Simulation summary

LDA run on NiAgCu₂ in #10, biaxially strained by +2% in the (100) plane, cell otherwise fixed finished: density of states within about 0.2 eV of the Fermi energy = 0.516 states/eV per atom, mean Fermi velocity ⟨v_F⟩ = 5.062 10⁵ m/s, total energy per atom referenced to zero strain = 12.44 meV atom⁻¹, avg. in-plane stress (+ = tension) = 7.599 GPa
r²SCAN run on PtPd₃Ni₂Si₃ in #38, biaxial ε_∥ = +1.5%, (001) plane finished: density of states within about 0.2 eV of the Fermi energy = 0.239 states/eV per atom, total energy per atom referenced to zero strain = 3.849 meV atom⁻¹, avg. in-plane stress (+ = tension) = 3.191 GPa